hydroxyl-covered wurtzite-type ZnO(0001) bearing 5.6 bridge-bonded OH groups per square nanometer, Al atom (in C2H6Al; bonded to 2 C, and to 2 O of the surface) of reacted AlMe3 (split into C2H6Al (on O) and CH3 (on Zn)), coverage 0.92 × 10¹⁴ cm⁻² / r2SCAN ΔSCF on r2SCAN+rVV10 geometries (remark: not checked against measurements; the slab has an unscreened polarization field; other products may be lower) / binding-energy shift ΔEB of the Al 2p3/2 level relative to Al with 3 C neighbors in gaseous Me3Al -3.23 eV / ΔEIS(Al 2p3/2) relative to Al bonded to 3 C in gaseous AlMe3 -2.00 eV / final-state (screening) contribution to the Al 2p3/2 core-level shift relative to Al bonded to 3 C in gaseous AlMe3 -1.23 eV
α-cristobalite SiO2(101) surface with 4.9 OCH3 groups per nm², Cl atom (in BCl2; bonded to B; one of 2 alike) of reacted BCl3 (split into BCl2 (on O) and CH3Cl (with CH3 from the slab, with no bond to the surface)), coverage 0.61 × 10¹⁴ cm⁻² / PBEsol ΔSCF on r2SCAN+rVV10 geometries (remark: not checked against measurements; other products may be lower) / Cl 2p3/2 core-level shift (CLS) from the line of Cl bound to B in gas-phase BCl3 -2.10 eV
rearranged form of fluorinated α-Al2O3(1-102), with terminal F and bridging F, after adsorbing 6.6 HF per nm², lateral cell area of 1.22 nm² / r2SCAN+rVV10 (remark: a rebuilt layer, which a real surface needn't reach) / pre-modification mean Bader charge, lifted surface F bonded to 1 added H -0.89 e / mean q_Bader(F) after modification, lifted surface F bonded to 1 added H atoms -0.81 e / avg. F–Al backbond length, pre-modification (only bonds left intact, raised surface F with 1 added H attached) 1.843 Å / mean intact F–Al back-bond length after modification for a raised surface F atom bound to 1 added H 1.786 Å
In-Ga-Zn oxide (amorphous, 10:1:1 metal atomic ratio), O atom (bonded to 3 In; to 4 In without the defect; 3.91 Å from the defect) at interstitial H (charge +1; as a hydroxyl; nearest metals In at 2.4 Å, In at 2.6 Å, In at 2.7 Å, In at 2.8 Å and In at 3.1 Å) / LAK on r2SCAN geometries (remark: such values missed their lab check; a learned potential made the glass) / ¹⁷O quadrupole coupling constant (C_Q) 3.49 MHz
HI adsorbed on Mo(110) precovered with 1.7 PhEt per nm², 1.75 nm² cell, PhEt: ethylbenzene / optB88-vdW//rev-vdW-DF2 (remark: the same calculation in rev-vdW-DF2 missed its lab check on clean surfaces; the search may have missed a lower arrangement of the layer) / adsorption energy ΔE_ads (exothermic negative) -0.86 eV
gaseous Mo(CO)5(SMe2), name: pentacarbonyl(dimethyl sulfide)molybdenum / binary-encounter-Bethe (BEB) theory on Hartree-Fock orbitals with an ωB97M-V threshold (remark: not checked against measurements) / total electron ionization cross section at 8 eV 0.113 Å² / total electron ionization cross section at 10 eV 1.09 Å² / total electron ionization cross section at 12 eV 2.25 Å² / total electron ionization cross section at 15 eV 4.02 Å² / total electron ionization cross section at 20 eV 8.31 Å² / total electron ionization cross section at 30 eV 16.6 Å²
amorphous In-Zn mixed oxide with a molar In-to-Zn ratio of 1:3, Zn atom (bonded to 4 O at 1.92 to 2.04 Å) (the lower in coupling of 2 such), quenched sample no. 7, free of defects / DFT (r2SCAN) (remark: such values missed their lab check; a learned potential made the glass) / C_Q(⁶⁷Zn) -18.4 MHz / quadrupolar asymmetry parameter ηQ 0.88
Si–O bond scission in SiF3-OSi(OH)3, a molecular model of SiO2, via acidic hydrolysis with H3O⁺ in water, no added explicit waters, c(etchant) = 1 mol dm⁻³, via an associative pathway / DLPNO-CCSD(T)/CBS//B3LYP-D4 plus ωB97M-V/SMD solvation (remark: this method missed its lab check; the change with temperature is unreliable; with so few waters the barrier may be far off) / log10 of the pseudo-first-order Eyring rate constant per bond in s⁻¹ at 80 °C and 1 mol/L etchant -5.5 / log10 of the pseudo-first-order Eyring rate constant per bond in s⁻¹ at 160 °C and 1 mol/L etchant -3.2
silicon, complex of nitrogen at an interstitial site and a substitutional germanium atom, total magnetic moment 0 μB for q = +1 and 1 μB for q = 0 / DFT (r2SCAN) (remark: such energies were too low in their lab check) / Eem for electron capture at q = +1 (vertical, if radiative) 0.43 eV / vertical optical ionization energy, electron to the conduction band, initial charge state 0 0.68 eV / photon energy of vertical emission on hole capture at charge 0, if radiative 0.09 eV / vertical absorption energy for exciting a valence band electron to the defect at charge +1 0.34 eV
CuBr(110), reaction Cu* + Br* + NH3(g) → Cu vacancy + CuBr(NH3)(g) at a top Cu atom (originally bonded to 3 Br), 1.78 nm² cell / ωB97M-V//r2SCAN+rVV10 (remark: not checked against measurements; the whole slab distorted, so it may not be the real surface) / overall reaction energy per atom removed 1.09 eV
hydroxylated (-111) surface of monoclinic HfO2 with 2.3 terminal OH/nm² and 2.3 bridging OH/nm², band of the Hf-O stretch of OH bonded to Hf (one mode per cell) at the reacting site after the step O-H* + RuCp2 → O-Ru(C5H5)* + CpH, lateral cell size 1.3 nm² / rev-vdW-DF2 (remark: the product may have lower forms) / mean bond length ⟨r⟩ of the stretching bonds 2.041 Å
4H-SiC in P63mc, Sc on Si's site next to a vacancy of C, on the hexagonal site of C and the quasi-cubic site of Si, net spin 1 μB at charge 0 and 0 μB at charge -1 / DFT (r2SCAN) (remark: the spin is unsure; from an extrapolated curve; such barriers missed their lab check, and real ones can be far lower) / ΔEb for electron capture, q = 0 (classical, from potential energy curves along the configuration coordinate) 0.23 eV / classical barrier to hole trapping by the defect in charge state -1, from configuration-coordinate curves 1.12 eV